{"formula": "HfO₈Si₂Zr", "sg": "I4̄m2, No. 119", "xc": "PBE0", "theoretical band gap [eV]": 7.4}
{"formula": "mercury selenide (HgSe)", "sg": "P3₂21, No. 154", "xc": "PBEsol", "theoretical band gap [eV]": 1.1, "measured": "HgSe (F-43m): band gap = 0.0 eV (zero-gap material)"}
{"formula": "AlSe₂Tl", "sg": "I4/mcm, No. 140", "xc": "GW (G₀W₀@PBE)", "theoretical band gap [eV]": 1.0}
{"formula": "NbW₂", "sg": "I4/mmm, No. 139", "case": "+0.8% (001) biaxial strain", "xc": "r²SCAN", "theoretical band gap [eV]": 0.0}